DFT results

rev-vdW-DF2 run on CH3C(CH)CH2 adsorbed on the Al/Cu-terminated (101) surface of θ-CuAl2 finished: d(C_ads–Al_surf), shortest = 1.97 angstrom, d(C_ads–Cu_surf), shortest = 2.16 angstrom, longest C-C bond length in the adsorbate = 1.50 angstrom